DFT results

Crystal & Symmetry & Method & ΔEf [eV atom⁻¹] & experiment \\
\hline
Al2CuZr & R-3m & r2SCAN & -0.52 & - \\
Ga9Ru3Co2Gd2 & I4/mmm & r2SCAN & -0.46 & - \\
Mg3La & Pm-3m & r2SCAN & -0.03 & Mg3La (Fm-3m): formation enthalpy = -12.9 kcal/mol (298 K) \\
RhAgSe2 & R3m & r2SCAN+rVV10 & -0.33 & - \\
Cr2CuSe3Cl & P4_1 & r2SCAN & -0.84 & - \\
Ag2KBS3 & P-1 & r2SCAN+rVV10 & -0.57 & - \\
PaNiSi & I41md & r2SCAN & -0.72 & - \\
MnCoRb2S4 & C2 & r2SCAN & -1.02 & - \\
NaFe2O3 & Cm & r2SCAN+U & -1.63 & - \\
AuAgCl4 & I4/mcm & PBE & -0.36 & - \\
In2Au & P6_3/mmc & r2SCAN & -0.18 & In2Au (Fm-3m): formation enthalpy = -18 kcal/mol (298.15 K) \\
HgPdMg & P-3m1 & r2SCAN & -0.39 & - \\
Ni3K2Te4 & R-3m & r2SCAN & -0.51 & - \\
MnLiTe2 & P3m1 & PBE & -0.30 & - \\
Ni2ThSi2 & I4/mmm & r2SCAN & -0.86 & - \\
YNiAs & P63/mmc & PBE & -1.07 & - \\